DFT results

With r²SCAN+rVV10, we obtain for the etch step (*O)SiF3 + COF2(g) → *OCOF + SiF4(g) (COF2 breaking the last Si-O back bond; once the site has reacted with 2 HF) on OH-terminated amorphous SiO2 (4.1 OH nm⁻²) (at the Si atom initially coordinated to three F at 1.56, 1.57 and 1.57 Å and one O at 1.60 Å, breaking the 1.60 Å bond, 1.45 nm² supercell) (remark: one patch of a glass that a learned potential made; one site of one small amorphous model; the surface is metastable, as it has a lower form) a Si-F distance at the transition state (a bond that the reaction forms) of 1.90 Å, a O-C distance at the transition state (a bond that the reaction forms) of 1.64 Å, a fluorine–carbon separation in the transition state for the bond that breaks of 1.60 Å, a silicon–oxygen separation in the transition state for the bond that breaks of 1.73 Å and a TS imag. freq. (lower limit) of 286 1/cm.
With r²SCAN+rVV10, we obtain for the etch step (*Ge)(*Si)(*SiH)SiF + HF(g) + H2O(g) → (*Ge)(*SiH)SiF2 + *SiH + H2O(g) (HF breaking the Si-Si back bond, with H2O as the proton's relay; Ge in place of one of the site's Si neighbours) on Si(100) 2×1 with both atoms of every dimer bearing one H (periodic surface cell, 1.18 nm² in area) (remark: the saddle covers only a later part of the step) a Si-F separation at the saddle point (bond formed in the reaction) of 1.66 Å, an O-H separation at the saddle point (bond formed in the reaction) of 0.99 Å, a Si-H separation at the saddle point (bond formed in the reaction) of 1.99 Å, a fluorine-hydrogen distance in the transition-state geometry, for the bond that breaks of 1.61 Å, an oxygen-hydrogen distance in the transition-state geometry, for the bond that breaks of 1.09 Å and a Si-Si distance at the transition state, a bond that the reaction breaks of 3.01 Å.
With r²SCAN+rVV10, we obtain for the etch step (*N)2(*NH)Si(NH2) + HF(g) + HF(g) → (*N)2SiF(NH2)···*NH2 + HF(g) (HF adding across the Si-N back bond (to *NH), with a second HF as the proton's relay) on a-Si3N4 surface at coverages of 4.3 nm⁻² for NH2 and 4.3 nm⁻² for NH (at the Si that starts bonded to N at 1.71, N at 1.71, N at 1.81 and N at 1.85 Å, 1.16 nm² cell) (remark: one patch of a glass that a learned potential made; one site of one small amorphous model; the saddle covers only a later part of the step; the surface is metastable, as it has a lower form) a Si-F distance at the transition state (a bond that the reaction forms) of 2.11 Å, a F-H distance at the transition state (a bond that the reaction forms) of 1.01 Å, a N-H distance at the transition state (a bond that the reaction forms) of 1.03 Å, a F-H distance at the transition state (a bond that the reaction breaks, shorter of two) of 1.36 Å and a F-H distance at the transition state (a bond that the reaction breaks, longer of two) of 2.30 Å.